DFT results

| crystal | case | method | remark | work function [eV] |
|---|---|---|---|---|
| GeSb2S4 | atomically thin sheet, uniaxial ΔL/L0 = +1.2% along the in-plane direction orthogonal to a shortest lattice vector | LDA | doubtful | 5.36 |
| MnS | sheet | LDA | - | 4.93 |
| TiSTe | atomically thin sheet | HSEsol | doubtful: this k-mesh is coarse for a metal | 4.87 |
| TaSTe | atomically thin sheet, biaxial strain ε∥ = +1% | PBE | doubtful | 4.15 |